Calculated properties

thermal MoSi$_{2}$ ALD (MoBr$_{4}$ → Si$_{2}$H$_{6}$) on the Si-terminated (10-11) face of hexagonal-phase MoSi$_{2}$, doses: 10 Pa for 2 s then 100 Pa for 10 s, with 5 s purges; a mean-field microkinetic model on RPBE//rev-vdW-DF2 (worse than guessing on published processes) (remark: this model missed its lab check; growth from the precursor alone may be false; some by-products' volatility is assumed; saturation is unsure, as dense layers rebuild the surface; no growth of MoSi2; that may be false, as this functional puts deposition too far uphill); net growth per cycle (GPC) of Mo at 400 °C: 0.0089 atoms/nm²; net growth per cycle (GPC) of Si at 400 °C: 0.00 atoms/nm²